Simulation summary

- HfO2 with a Sr3Mn overlayer: DFT-r2SCAN (remark: a learned potential made the glass) work function of the separated electrode 2.68 eV
- GaAlN2(01-13) surface (#156): r2SCAN+rVV10 surface formation energy 2.9 J/m2
- Co(0001) on TiO2-terminated SrTiO3(001): r2SCAN+rVV10 with HSE06 band edges n-SBH 0.386 eV
- ZrO2 with a Ta3V overlayer: r2SCAN with HSE06 band edges (remark: a learned potential made the glass; doubtful) p-SBH 3.86 eV